Computed values

SCAN+rVV10 gives RhBaO6I in P312 a hole eff. mass (directional harmonic avg.) of 3.697 m_e.
PBEsol predicts that ordered Cs0.8K0.2F in I4 (remark: doubtful) has a hole eff. mass (directional harmonic avg.) of 1.906 m_e.